Simulation summary

At the rev-vdW-DF2 level, an ordered monolayer of the carboxylic acid C19H38O2 (R-COOH → RCOO* + H*, R = octadecyl, H* on a surface anion) on bare tetragonal SrTiO3(001), SrO-ended (3.3 × 10¹⁴ molecules/cm², 1 per cell) shows a number of gauche bonds in the tails of 0 per cell, a mean number of bonds to the surface of 4 per molecule and a mean bond length from the molecule's O to the surface's Sr of 2.69 Å.

According to rev-vdW-DF2, an ordered monolayer of the phosphonic acid C18H39O3P (R-PO(OH)2 → RPO3H* + ½ H2, R = octadecyl) on bare Pt(111) (3.75 molecules per nm², 1 per cell) has a number of gauche bonds in the tails of 0 per cell, a mean number of bonds to the surface of 2 per molecule and a mean bond length from the molecule's O to the surface's Pt of 2.17 Å.

At the rev-vdW-DF2 level, an ordered monolayer of the alcohol C4H10O (R-OH → RO* + H*, R = butyl, H* on a surface anion) on adsorbate-free β-phase Ga2O3(010) (1.46 × 10¹⁴ molecules/cm², 1 per cell) (remark: includes a rearrangement of the surface) shows a number of gauche bonds in the tails of 0 per cell, a mean number of bonds to the surface of 1 per molecule and a bond length from the molecule's O to the surface's Ga of 1.83 Å.

At the rev-vdW-DF2 level, an ordered monolayer of the amine C18H39N (R-NH2 → RNH2*, R = octadecyl) on pristine (111) facet of Au (4.58 × 10¹⁴ molecules/cm², 1 per cell) (remark: without the herringbone reconstruction) shows a number of gauche bonds in the tails of 0 per cell, a mean number of bonds to the surface of 1 per molecule and a bond length from the molecule's N to the surface's Au of 2.51 Å.

At the rev-vdW-DF2 level, an ordered monolayer of the sulfonic acid C8H18O3S (R-SO3H → RSO3* + H*, R = octyl, H* on a surface anion) on bare wurtzite ZnO(10-10) (2.98 molecules per nm², 1 per cell) shows a number of gauche bonds in the tails of 0 per cell, a mean number of bonds to the surface of 2 per molecule and a mean bond length from the molecule's O to the surface's Zn of 2.01 Å.

At the rev-vdW-DF2 level, an ordered monolayer of the amine C4H11N (R-NH2 → RNH2*, R = butyl) on bare W2N(001) crystallizing in the tetragonal β-Mo2N type (3.64 × 10¹⁴ molecules/cm², 2 per cell) shows a number of gauche bonds in the tails of 0 per cell, a mean number of bonds to the surface of 1 per molecule and a mean bond length from the molecule's N to the surface's W of 2.27 Å.

At the rev-vdW-DF2 level, an ordered monolayer of the carboxylic acid C13H23F3O2 (R-COOH → RCOO* + ½ H2, R = 12,12,12-trifluorododecyl) on bare Rh(111) (4.02 molecules per nm², 1 per cell) shows a number of gauche bonds in the tails of 0 per cell, a mean number of bonds to the surface of 2 per molecule and a mean bond length from the molecule's O to the surface's Rh of 2.08 Å.

At the rev-vdW-DF2 level, an ordered monolayer of the thiol C11H24S (R-SH → RS* + ½ H2, R = undecyl) on bare Ta(110) (3.72 molecules per nm², 2 per cell) shows a number of gauche bonds in the tails of 0 per cell, a mean number of bonds to the surface of 4 per molecule and a mean bond length from the molecule's S to the surface's Ta of 2.58 Å.

According to rev-vdW-DF2, an ordered monolayer of the phosphonic acid C11H25O4P (R-PO(OH)2 → RPO3H* + H*, R = 11-hydroxyundecyl, H* on a surface anion) on bare rutile TiO2(110) (5.23 molecules per nm², 2 per cell) (remark: sensitive to the slab's thickness; not every molecule is bonded to the surface; protons moved, so the layer isn't quite the equation's product) has a number of gauche bonds in the tails of 0 per cell, a mean number of bonds to the surface of 1 per molecule and a mean bond length from the molecule's O to the surface's Ti of 2.17 Å.